## Cl⁻ + TiHCl⁺ ion-pair channel of gas-phase TiHCl<sub>2</sub> under electron impact
r²SCAN-D4//ωB97X-D3(BJ) results
remark: not checked against measurements
thermochemical threshold at 0 K: 8.96 eV

## α-quartz SiO2(0001) with 9.7 geminal silanols per nm², then modified (added HF: 0.7 per nm²), recoil ejection of F from the surface, kick along the outward normal to the F atom, which has 1 F-Si bond to the surface and lies 2.44 Å below the highest atom, 1.44 nm² cell at 0 K, one trajectory after a recoil of 10.22 eV
r²SCAN molecular dynamics results
force on fluorine directed back towards the surface at 57.2 fs: 0.50 eV/Å
force on fluorine directed back towards the surface at 70.7 fs: 0.33 eV/Å

## gas-phase dissociative ionization e⁻ + IrCp(PMe3) → Ir(PMe3) + Cp⁺ + 2 e⁻
ωB97M-V//ωB97X-D3(BJ) results
remark: not checked against measurements
thermochemical threshold at 0 K: 11.53 eV

## Zr-alloyed SrTiO<sub>3</sub> perovskite with 1 Zr on the Ti sublattice per 4 formula units, commensurately strained (001) thin film on SrVO<sub>3</sub>, film space group P4
r²SCAN+rVV10 results
remark: not checked against measurements; for one orientation of the dopants
largest deviation of O from its ideal lattice site: 0.47 angstrom

## pristine Mo(110), (cyclopentadienyl)indium adsorbed, surface cell area 1.12 nm², p = 10 Pa
transition-state theory on rev-vdW-DF2//r²SCAN+rVV10 results
remark: this method missed its lab check on desorption; the adsorbed molecule has a nearly broken bond
log10 of the equilibrium site occupancy (fraction of sites) by the intact molecule at 250 °C, neglecting reactions: 0.0

## isolated neutral Mg–Ga diatomic system, ΔE = E<sub>pair</sub> − ΣE_atom, lowest electronic state identified
scalar-relativistic ωB97M-V results
remark: not checked against measurements
E<sub>int</sub> at R = 1.1 Å: 40.36 eV
E<sub>int</sub> at R = 1.2 Å: 27.76 eV
E<sub>int</sub> at R = 1.3 Å: 19.67 eV
E<sub>int</sub> at R = 1.4 Å: 14.21 eV
E<sub>int</sub> at R = 1.5 Å: 10.38 eV
E<sub>int</sub> at R = 1.6 Å: 7.636 eV

## gas-phase ion-pair formation e⁻ + AlMeEt → AlEt⁺ + CH3⁻ + e⁻
B2GP-PLYP-D3(BJ)//ωB97X-D3(BJ) results
remark: not checked against measurements
thermochemical threshold at 0 K: 9.33 eV

## Pca2₁ HfO<sub>2</sub> with 3.12% Mg on cation sites, compensated by vacancies on 1.56% of O sites, ε<sub>biax</sub> = +2%, (001) film, one Hf<sub>31</sub>MgO<sub>63</sub> SQS, monodomain, axes: 1 long, 3 along P (P = 0 in fluorite)
DFT (LDA) results
remark: not checked against measurements
elastic constant C<sub>11</sub>: 315 GPa
elastic constant C<sub>22</sub>: 379 GPa
elastic constant C<sub>33</sub>: 362 GPa
elastic constant C<sub>23</sub>: 116 GPa
elastic constant C<sub>13</sub>: 96 GPa
elastic constant C<sub>12</sub>: 103 GPa

## CH<sub>3</sub>-covered Al/Ir-terminated IrAl(110), periodic surface cell of 1.02 square nanometres
RPBE//rev-vdW-DF2 results
remark: not checked against measurements
average chemisorption or physisorption energy per adsorbate at 1.0 per nm², negative if bound: -1.58 eV
average chemisorption or physisorption energy per adsorbate at 3.9 per nm², negative if bound: -1.57 eV
average chemisorption or physisorption energy per adsorbate at 5.9 per nm², negative if bound: -1.54 eV
average chemisorption or physisorption energy per adsorbate at 6.8 per nm², negative if bound: -1.51 eV
average chemisorption or physisorption energy per adsorbate at 7.8 per nm², negative if bound: -1.47 eV
average chemisorption or physisorption energy per adsorbate at 8.8 per nm², negative if bound: -1.31 eV

## thermal ALD of IrSi on Si-terminated IrSi(011) (axes b < a < c) from Ir(acac)(CO)2, then SiHCl3, then H2, doses: 10 Pa for 2 s then 100 Pa for 10 s then 100 Pa for 10 s, with 5 s purges, acac: acetylacetonate
a mean-field microkinetic model on rev-vdW-DF2 (worse than guessing on published processes) results
remark: this model missed its lab check; growth from the precursor alone may be false; the precursor already loosens a ligand as it lands; the model has no sink for the precursor's carbon, so any that stays limits growth; saturation is unsure, as dense layers rebuild the surface; no growth of IrSi, with solid SiO2 favoured; that may be false, as this functional puts deposition too far uphill
net number of Ir atoms deposited per unit area per cycle at 100 °C: 0.00 atoms/nm²
net number of Si atoms deposited per unit area per cycle at 100 °C: 0.00 atoms/nm²
net number of Ir atoms deposited per unit area per cycle at 200 °C: 0.083 atoms/nm²
net number of Si atoms deposited per unit area per cycle at 200 °C: 0.090 atoms/nm²

## loss of O⁻ from gaseous TeO<sub>2</sub>Cl⁻ to give TeOCl
ωB97M-V//ωB97X-D3(BJ) results
remark: not checked against measurements
energy of dissociation at 0 K: 5.27 eV

## the reaction Al(CH3)Br* → AlBr* + CH3* on Al-terminated Al3Ti(110)
r²SCAN+rVV10//rev-vdW-DF2 results
remark: this method puts whole depositions too far uphill
reaction energy with each species adsorbed separately: 0.56 eV

## gas-phase dissociative attachment (e + HfCl<sub>4</sub>(NH<sub>3</sub>) → NH<sub>3</sub> + HfCl<sub>4</sub>⁻)
r²SCAN-D4//ωB97X-D3(BJ) results
remark: not checked against measurements
thermochemical threshold at 0 K: -0.18 eV

## (10-14)-oriented NiCl<sub>2</sub> surface, reaction Ni* + NMe3(g) → Ni(NMe3)* at a top Ni atom (originally bonded to 5 Cl), in-plane supercell area: 1.44 nm2
HSE06-D3(BJ)//r²SCAN+rVV10 results
remark: not checked against measurements
reaction energy ΔE for taking up the ligand: -1.17 eV

## fourth transition state in the aqueous cleavage of the Ga-O bond of Ga(OH)2(H2O)-OGa(OH)2(H2O) (a cluster model of Ga2O3) by HO2⁻ (keeping its O-O bond), 3 further explicit waters, etchant at 1 mol/L, a path on which the metal first binds the new group; at this point: Ga-O breaks
ωB97M-V/SMD//B3LYP-D4 results
WBI(Ga–O_leaving): 0.12
IAO net charge q(Ga) of the central atom: 1.33 e
IAO partial charge of the leaving oxygen atom: -0.88 e

## OH-terminated amorphous Al<sub>2</sub>O<sub>3</sub> (7.2 OH nm⁻²), full inhibitor layer of CF3COOH (bound by CF3COOH + OH* → C2O2F3* + H2O), lateral cell area 1.11 nm², 3.6 molecules per square nanometre
r²SCAN+rVV10 results
remark: one patch of a glass that a learned potential made; the slab has a lower form
largest pinhole diameter after desorption of the least strongly bound molecule: 5.3 angstrom
vdW surface coverage fraction: 0.73
maximum opening diameter: 2.9 angstrom
mean molecular height above the surface, measured to the topmost atom: 2.9 angstrom